Formula & Space group & Case & Theory & Remark & Average electron effective mass [mₑ] \\
\hline
KSbBr4 & C2/m & - & HSE06+D3(BJ) & doubtful & 0.64 \\
BaYLiS3 & P21/m & - & DFT-r2SCAN & - & 0.48 \\
triclinic C34H54S2 & No. 2 & - & DFT (LDA) & - & 4.19 \\
trigonal Mg3Zn3Se4Te2 & No. 156 & on the lattice of Mg3Cd3Se4Te2 & AM05 & - & 0.12 \\
Cd3Be2S5 & Imm2 & - & PBEsol+D3(BJ) & - & 0.20 \\
monoclinic K3BAs2 & No. 15 & - & DFT-PBEsol & - & 0.52 \\
monoclinic Sc4AsP3S8Se8 & No. 5 & - & DFT-r2SCAN & - & 1.20 \\
monoclinic Cd3Be2STe4 & No. 8 & - & HISS & - & 0.18 \\
PbSn5Te6 & C2/m & - & r²SCAN+rVV10 & doubtful: the gap is so narrow that the bands may be inverted & 0.11 \\
rhombohedral InSbS2 & No. 160 & +0.75% biaxial strain in the (0001) plane & DFT-HSE06 & doubtful & 0.29 \\
rhombohedral Sr2ScIn3O8 & No. 166 & on the lattice of Sr2In3GaO8 & DFT-r2SCAN & - & 0.34 \\
triclinic C10H4Cl2N2S & No. 2 & at 1.5 GPa & r²SCAN+D3(BJ) & doubtful & 1.97 \\
calcite-type YbBO3 & - & - & DFT-PBEsol & - & 0.47 \\
C8H6Br2N2 & Pca21 & - & DFT (LDA) & doubtful & 1.58 \\
tetragonal Ti4N2O5 & No. 108 & - & DFT-PBEsol & - & 1.00 \\
Li2O & Pnma & -3% biaxial strain in the (100) plane & DFT-HSE06 & - & 0.81 \\